Simulation summary

compound & symmetry & theory & ρ [g/cm^3] & ΔE vs. competing phases [meV/atom] & crystal binding energy relative to isolated atoms [eV per atom] \\
\hline
Li$_{11}$O$_{16}$Ti$_5$ & P-1 & r2SCAN & 3.36 & 21 & 5.46 \\